Calculated properties

At the PBE level, BaOs2SiP (space group I4mm) shows a density of 9.43 g/cm³, an energy above competing phases of 47 meV/atom, a cohesive energy of 5.88 eV/atom and a states at Fermi level of 0.45 per eV per atom.

At the r2SCAN level, La2Ru2Al (space group Immm) shows a density of 7.68 g/cm³, an energy above competing phases of 78 meV/atom, a cohesive energy of 5.21 eV/atom and a states at Fermi level of 0.55 per eV per atom.

When Ba2Sb (I4/mmm) is measured, the density is 5.23 g/cm³ (La2Sb type, X-ray diffraction). According to r²SCAN+rVV10, Ba2Sb (space group I4/mmm, No. 139) has a density of 5.15 g/cm³, an energy above competing phases of 22 meV/atom, a cohesive energy of 3.52 eV/atom and a states at Fermi level of 0.45 per eV per atom.

According to PBE, Y2Ir2I (space group P-6m2, No. 187) has a density of 8.42 g/cm³, an energy above competing phases of 81 meV/atom, a cohesive energy of 5.76 eV/atom and a states at Fermi level of 0.72 per eV per atom.